{"compound": "amorphous In-Ga-Zn oxide (In:Ga:Zn = 2:2:1)", "system": "In atom (with a share of the trapped electrons; neighbours O at 2.15, 2.18, 2.27, 2.31 and 2.39 Å; nearest metal In at 2.83 Å; 2.74 Å from the defect) at interstitial H (charge -1; as a hydroxyl; nearest metals Ga at 2.4 Å, In at 2.6 Å, In at 2.7 Å, In at 3.2 Å and In at 3.2 Å)", "method": "LAK on r²SCAN geometries", "remark": "such values missed their lab check, which had only other elements; a learned potential made the glass; metals trap two of the electrons, and in HSE06 such forms are almost never as stable as charge +1; includes a lasting rearrangement of the glass", "¹¹⁵In NQCC (C_Q) [MHz]": -272, "asymmetry parameter η of the electric field gradient tensor": 0.27}
{"compound": "MgCl2(10-14)", "system": "reaction Mg* + Cl* + CH3OH(g) → Mg(OCH3)* + HCl(g) at a top Mg atom (originally bonded to 5 Cl), 1.56 nm² slab cell", "method": "ωB97M-V//r²SCAN+rVV10", "remark": "not checked against measurements", "ligand-uptake reaction energy [eV]": 0.22}
{"compound": "reaction GaOBr⁺(g) → GaO⁺(g) + Br(g)", "method": "ωB97M-V//ωB97X-D3(BJ)", "remark": "not checked against measurements; unsure, as CCSD(T) disagrees", "D(0 K) [eV]": 2.99}
{"compound": "diamond-cubic Ge", "system": "phosphorus-hydrogen pair (P_Ge–H_i), at the measured lattice, charge 0, C3v symmetry, local vibrational mode: the highest of 4, mainly a stretch of Ge-H", "method": "HSE06", "remark": "the structure may be metastable in r2SCAN", "harmonic frequency calculated in the 64-atom host supercell with one k-point [cm⁻¹]": 1762}